| crystal | case | functional | remark | difference in gas-referenced transition-state energy between the covered and clean surfaces (covered − clean) [eV] |
|---|---|---|---|---|
| reaction Ru(dmbd)(CO)3* + O* → Ru(dmbd)(CO)2* + CO2* on Ru(0001) precovered with 7.5 O per nm² | 1.59 nm² cell, dmbd: 2,3-dimethylbutadiene | r2SCAN+rVV10//rev-vdW-DF2 | the same calculation in rev-vdW-DF2 missed its lab check on clean surfaces' barriers; the barrier may be too high, as the path starts above the reactants' lowest state; only an estimate, as no saddle converged; the clean surface's cell may differ in width; the clean surface's value is doubtful | 3.42 |
| the reaction Mo(CO)6* + O* → Mo(CO)5* + CO2* on Mo(110) precovered with 4.6 O per nm² | 1.75 nm² cell | r2SCAN+rVV10//rev-vdW-DF2 | the same calculation in rev-vdW-DF2 missed its lab check on clean surfaces' barriers; the barrier may be too high, as the path starts above the reactants' lowest state; the clean surface's cell may differ in width | 0.73 |